Computed values

When ThAu₂InAl (Pnma) (no spin) is calculated with r²SCAN, the formation enthalpy is -0.65 eV atom⁻¹. We ran r²SCAN on CaNd₂Os₃Si₉ (Cmmm) and found that its bulk modulus B0 is 117 GPa. When RbSiF₅ (R3m) is calculated with r2SCAN+rVV10, the mean atomic volume is 17.7 Å^3/atom. We ran r²SCAN on Li₄SrAl₂N₄ (P2₁/c) and found that its calculated density is 3.21 g/cc, its energy relative to competing phases is 41 meV per atom and its atomization energy per atom is 4.15 eV atom⁻¹. When CuAl₃O₆ (Pna2₁) is calculated with HSE06, the calculated direct band gap is 2.35 eV. We ran r2SCAN+U+rVV10 on Mo₉O₂₃F₈ (Pc) and found that its magnetic moment per atom is 0.00 μB per atom. When Th₅N₄H₈ (R3̄m) is calculated with r²SCAN, the calculated density is 8.96 g/cc, the energy relative to competing phases is 31 meV per atom and the atomization energy per atom is 5.13 eV atom⁻¹. We ran the tool for HSE06 with many-body dispersion on Tl₂CaSe₂ (R3̄m) (scheme: MBD-FI, parts: layers) and found that its exfoliation energy E_exf at the HSE06 level with no vdW term is 2.4 meV Å⁻².